Computed values

## amorphous SiO2 surface with 4.1 OH groups per nm², band of the antisymmetric C-H stretch of CH3 bonded to C (2 modes per cell) at the reacting site before the step O-H* + O-Ru(EtCp)* → (O)2Ru* + EtCpH (earlier: Ru(EtCp)(dmpd) binds at O-H and loses dmpd as Hdmpd; dmpd = 2,4-dimethylpentadienyl), supercell cross-section 1.5 nm²
rev-vdW-DF2 results
remark: not checked against measurements; one small patch, and a learned potential made the glass
I_IR per cell (E ⊥ surface): 0.1 km/mol